formula; symmetry; theory; result
IO6RhSr; P312, trigonal; DFT-PBEsol; "elastic constant C13 57.96 GPa; elastic constant C33 110.3 GPa; elastic constant C44 42.17 GPa; νH 0.304; polycrystalline longitudinal sound velocity 5.466 km s⁻¹; transverse wave speed cT in a polycrystalline solid 2.898 km s⁻¹"
GeSi2Sn3; Cm, monoclinic; DFT-HSE06; computed electronic band gap 0.74 eV